Computed values

## interstitial Mo atom in organosilicate glass (SiCOH) with a single methyl group per Si, defect charge 0, ensemble average over cells
DFT (r2SCAN) results
remark: the glass is a bond-switching model; charge or spin leaves the guest in some cells; an electronic state is unsure
Bader charge of Mo (at the transition state of migration): 0.54 e
net spin moment (at the transition state of migration): 4.7 μB
distance from Mo to its nearest atom (at the transition state of migration): 1.76 Å
strain energy of the glass (at the transition state of migration): 3.89 eV

## a-SiO2 (4.1 OH/nm²), tetrakis(dimethylamido)zirconium adsorbed on a full inhibitor layer of acetic acid (bound by AcOH + OH* → C2H3O2* + H2O; 3.4 per nm²), less one molecule per cell,, 1.45 nm² surface unit cell, gas-phase pressure of 10 Pa
transition-state theory on optB88-vdW//r²SCAN+rVV10 results
remark: not checked against measurements; one patch of a glass that a learned potential made; the slab has a lower form; with estimated vibrations
log10 of the equilibrium fractional coverage by the intact molecule, ignoring reactions (250 °C): -7.6

## cleavage of iodine from surface-bound WO2I, with WO2 and I both staying adsorbed, on tetragonal WSi2(112) terminated by silicon
harmonic transition-state theory on rev-vdW-DF2 results
remark: this method missed its lab check on barriers; the surface itself rearranges
log10 of the backward rate constant in s⁻¹ (300 °C, per site at unit coverages): 11.2

## gas-phase dissociative ionization e⁻ + CuCp(OH2) → CuCp + H2O⁺ + 2 e⁻
ωB97M-V//ωB97X-D3(BJ) results
remark: not checked against measurements
thermochemical threshold energy at 0 K: 13.31 eV

## a-HfO2 (6.7 OH/nm²), reaction [C4H10O3Si]H* + HfCp(NMe2)3 → [C4H10O3Si]Hf(C5H5)(NMe2)2* + HNMe2 (HfCp(NMe2)3 = (cyclopentadienyl)tris(dimethylamido)hafnium) at a full inhibitor layer of butyltrihydroxysilane (bound by Si(nBu)(OH)3 + OH* → SiC4H11O3* + H2O; 4.2 per nm²), 1.19 nm² surface unit cell, gas-phase pressure of 10 Pa
transition-state theory on r²SCAN+rVV10 results
remark: not checked against measurements; from a constrained structure, not a true saddle; one patch of a glass that a learned potential made; the reference layer relaxed to a lower form; with estimated vibrations
Arrhenius activation energy of the reaction from the adsorbed state (250 °C): 0.48 eV
log10 of the prefactor of the reaction from the adsorbed state in s⁻¹ (250 °C): 8.1
log10 of the rate constant of the reaction from the adsorbed state in s⁻¹ (250 °C): 3.4
log10 of the reaction probability per collision (250 °C): -9.1

## rutile-structured GeO2 (110) surface without adsorbates, etch step HBr(g) → Br (on 1 Ge) + H (on 1 O) (HBr splitting its H-Br bond, starting over Ge and O), periodic slab with a lateral area of 1.07 nm²
r²SCAN+rVV10 results
remark: not checked against measurements; sensitive to the slab's thickness
reaction energy (from the separated reactants to the product): -1.94 eV

## aqueous reaction Si(NH2)3(N(CH3)2) + H3PO4 → CH3(NHCH3) + Si(NH2)3(OP(O)(OH)2), un-ionized molecules at 1 M in pure water, without explicit solvation
ωB97M-V/C-PCM//B3LYP-D4 results
remark: checked against only a few measurements
Gibbs energy of reaction at 25 °C: -82.5 kJ/mol

## C [No. 227], ISF lying in the (111) plane, compressed by 3% perpendicular to the plane, with the work term for that constant stress included
HSE06 on r²SCAN geometries results
remark: not checked against measurements
fault energy: 562 mJ/m²

## amorphous InGaZnO_x (In/Ga/Zn molar ratio 2/1/1), O atom (bonded to 2 In and 1 Ga; 3.87 Å from the defect) at interstitial H (charge +1; as a hydroxyl; nearest metals Zn at 2.3 Å, Ga at 2.4 Å, Zn at 2.9 Å, Zn at 3.0 Å and In at 3.0 Å)
DFT (r2SCAN) results
remark: such values missed their lab check; a learned potential made the glass; the structure isn't a minimum in HSE06
quadrupole coupling C_Q of ¹⁷O: 5.21 MHz
field-gradient asymmetry η: 0.19

## gas-phase dissociative electron attachment e⁻ + CH2Ph → Ph + CH2⁻, parent molecule: benzyl radical
CCSD(T)//ωB97X-D3(BJ) results
remark: not checked against measurements
thermochemical threshold energy at 0 K: 4.60 eV

## 4H-SiC [No. 186], Cl_C defect, at the h site of C, total magnetic moment 1 μ_B for q = +2 and 0 μ_B for q = +1
HISS results
remark: the spin is unsure
mass-weighted displacement ΔQ between the charge states (+2/+1): 0.96 amu^½ Å
largest displacement of an atom between the charge states (+2/+1): 0.11 Å

## Ta3PbS6 [No. 193], r2SCAN-optimized geometry
r²SCAN with spin–orbit coupling results
mean Fermi velocity: 4.00 ×10⁵ m/s

## Si [No. 194], substitutional titanium atom occupying the silicon site at the (0001) stacking fault of type I3 (T2), charge state 0, relative to its bulk site
PBEsol on rescaled r²SCAN geometries (VASP) results
remark: not checked against measurements
site energy (1.2 Å from the fault's middle, in hexagonal stacking): 0.087 eV
site energy (2.0 Å from the fault's middle, in cubic stacking): 0.086 eV
site energy (4.3 Å from the fault's middle, in cubic stacking): 0.073 eV

## splitting of MoO2(CH3)Cl* into co-products MoO2Cl* and CH3* on the (111) face of molybdenum
optB88-vdW//rev-vdW-DF2 results
remark: this method puts whole depositions too far uphill
reaction energy (each species adsorbed separately): -0.36 eV

## gaseous Nb(NtBu)Cl3, name: (tert-butylimido)trichloroniobium
r²SCAN-D4//ωB97X-D3(BJ) results
remark: not checked against measurements
vertical ionization energy: 9.43 eV
adiabatic ionization energy: 8.96 eV
vertical electron affinity: 0.91 eV
adiabatic electron affinity: 1.50 eV
anion vertical detachment energy: 1.91 eV

## MnCl2⁻ + O dissociation channel of electron attachment to an isolated MnOCl2 molecule
r²SCAN-D4//ωB97X-D3(BJ) results
remark: not checked against measurements
thermochemical threshold energy at 0 K: 1.96 eV

## MoC [No. 187], Al_C defect
optB86b-vdW on r²SCAN geometries results
remark: not checked against measurements
solution energy (against bulk Al and diamond): 5.28 eV

## Ru(0001), with a quarter layer of O in hcp hollows (2×2), Cl atom (in ClHSi; bonded to Si, and to Ru of the surface) of reacted SiH2Cl2 (split into ClHSi (on O and Ru), H (on Ru) and Cl (on Ru)), coverage 0.99 per nm²
r²SCAN on r²SCAN+rVV10 geometries results
remark: other products may be lower
Bader charge of Cl (ground state): -0.67 e
Bader charge of Cl (with the core hole, counting its charge): -0.06 e
adsorbate's gain of Bader electrons with the core hole (which overstates the charge transfer): 0.64

## gas-phase dissociative ionization e⁻ + IrCp(CO)2 → Ir(CO)2⁺ + Cp + 2 e⁻
ωB97M-V//ωB97X-D3(BJ) results
remark: not checked against measurements; a ground state's spin is unsure
thermochemical threshold energy at 0 K: 12.50 eV

## ScAl3 [No. 221], freestanding 3.03-nm-thick (110)-oriented thin film, thickness 21 atomic layers, two Al-terminated surfaces, T = 300 K, I ∥ [001], resolved by atomic-sphere weights
DFT (r2SCAN) results
share of the ballistic conductance (layer 7 from the top, Al): 1.9 %
share of the ballistic conductance (layer 8 from the top, Al/Sc): 6.7 %
share of the ballistic conductance (layer 9 from the top, Al): 1.8 %
share of the ballistic conductance (layer 10 from the top, Al/Sc): 6.9 %
share of the ballistic conductance (layer 11 from the top, Al): 1.9 %

## splitting of Ir(CH2CHCH2)(CO)* into co-products Ir(CO)* and CH2CHCH2* on the (211) face of iridium
r²SCAN+rVV10//rev-vdW-DF2 results
remark: this method puts whole depositions too far uphill
reaction energy (each species adsorbed separately): -0.48 eV

## BBr2 + F⁻ channel of DEA to gaseous BFBr2
B2GP-PLYP-D3(BJ)//ωB97X-D3(BJ) results
remark: not checked against measurements
thermochemical threshold energy at 0 K: 3.60 eV

## SiMe(NMe2)3 adsorbed on hydroxylated α-Al2O3(0001), with 15.3 bridging OH per nm², associative (non-dissociative) adsorption at 0.73 nm⁻²
HSE06-D3//r²SCAN+rVV10 results
remark: not checked against measurements
adsorption energy (negative if bound): -0.88 eV

## A15 AuZr3, r2SCAN-optimized geometry
HSE06 + Boltzmann transport with a constant mean free path results
remark: not checked against measurements
transverse orbital magnetoresistance Δρ/ρ (averaged over three axes, with field times mean free path at 100 T nm): 2.1 %
transverse orbital magnetoresistance Δρ/ρ (averaged over three axes, with field times mean free path at 1000 T nm): 57 %
longitudinal orbital magnetoresistance Δρ/ρ (averaged over three axes, with field times mean free path at 100 T nm): 0.81 %
longitudinal orbital magnetoresistance Δρ/ρ (averaged over three axes, with field times mean free path at 1000 T nm): 9.5 %

## gas-phase reaction Rh(acac)3 + NH3 → Rh(NH2)(acac)2 + Hacac, acac: acetylacetonato
PBE0-D3(BJ) results
remark: not checked against measurements; the saddle lies below the separated products; a lower saddle may have been missed; the barrier from the reactants' complex may be much higher
activation enthalpy at 298 K (one step, from separated reactants): 104.1 kJ/mol
activation entropy at 298 K and 1 bar (one step, from separated reactants): -136 J/(mol K)

## amorphous InGaZnO4 of low density (5.24 g/cm³), O atom (bonded to 4 Zn; 3.15 Å from the defect) at interstitial H (charge -1; as H on metal; nearest metals In at 1.8 Å, Zn at 2.7 Å, Zn at 2.7 Å, Ga at 2.9 Å and Ga at 3.3 Å)
DFT (r2SCAN) results
remark: not checked against measurements; a learned potential made the glass; usually not the lowest form at this charge; without the cell's charged background, about 0.2 eV higher per unit of positive charge; with the core hole its sign may differ
initial-state O 1s binding-energy shift (relative to its element's mean in the defect-free film): 0.18 eV
initial-state O 1s binding-energy shift (relative to the same atom without the defect): -0.12 eV

## gaseous ZrCpCl2, name: dichloro(cyclopentadienyl)zirconium
ωB97M-V//ωB97X-D3(BJ) results
remark: not checked against measurements; spin-contaminated
vertical electron affinity: 0.70 eV

## gaseous Al(NEt2)2⁺, cation of: bis(diethylamido)aluminium
ωB97M-V//ωB97X-D3(BJ) results
ground-state spin multiplicity: 1

## gas-phase reaction Hf(NMe2)(OiPr)3 → Hf(NMe2)(OiPr)2 + OiPr
a collision-limit estimate on ωB97M-V//PBE0-D3(BJ) results
remark: not checked against measurements
log10 of an upper bound on the high-pressure rate constant in s⁻¹ (200 °C): -35.2
log10 of an upper bound on the high-pressure rate constant in s⁻¹ (300 °C): -25.6
log10 of an upper bound on the high-pressure rate constant in s⁻¹ (400 °C): -18.8

## ZnO (P63mc) with La on 2.78% of the Zn sites (1.2×10²¹ cm⁻³), periodic array of neutral dopants, at the undoped r2SCAN lattice, no spin-orbit coupling
LAK on r²SCAN geometries results
remark: the same calculation in HSE06 missed its lab check
Fermi level above the valence band edge: 2.679 eV
rise of the absorption edge: 1.352 eV
optical effective mass of the electrons: 0.473 m_e
unscreened plasma energy: 1.85 eV

## solution-phase reaction HCl + Si(OH)3(OHfF3) → Si(OH)4 + HfF3Cl (solvent: water), un-ionized molecules at 1 M in pure water, without explicit solvation
PBE0-D3(BJ)/SMD//B3LYP-D4 results
remark: checked against only a few measurements
Gibbs energy of reaction at 25 °C: -12.3 kJ/mol

## the reaction H2O* + Cl* → HCl* + OH* on Al/Rh-terminated RhAl(110)
optB88-vdW//rev-vdW-DF2 results
remark: the same calculation in rev-vdW-DF2 missed its lab check
activation barrier from the separately adsorbed reactants: 0.98 eV